| formula | space group | theory | V/N [Å³/atom] |
|---|---|---|---|
| MgCd2HgTe4 | Cm, monoclinic | GGA-PBEsol | 34 |
| AuAg2Cl3 | Cmcm, orthorhombic | GGA-PBEsol | 21 |